Calculations on tetragonal LaPt2O4 (I4_1/a, #88) with r2SCAN, for the best-conducting or the mean polarisation yield an energy of the lowest plasmon for the best-conducting or the mean polarisation of 1.83 eV. With r2SCAN, for the best-conducting or the mean polarisation, we obtain for cubic Ga3GeO6 (Ia-3, #206) an energy of the lowest plasmon for the best-conducting or the mean polarisation of 0.89 eV. With r2SCAN, for the best-conducting or the mean polarisation, we obtain for orthorhombic Pa2Fe3Co (Cmcm, #63) (wavelength: 633, thickness: 10) (remark: above a zero of ε1 at 0.30 eV that is too damped to count) an energy of the lowest plasmon for the best-conducting or the mean polarisation of 15.73 eV. With r2SCAN, for the best-conducting or the mean polarisation, we obtain for tetragonal LuMgAu2Sn2 (P-4m2, #115) (remark: above a zero of ε1 at 1.32 eV that is too damped to count) an energy of the lowest plasmon for the best-conducting or the mean polarisation of 13.39 eV.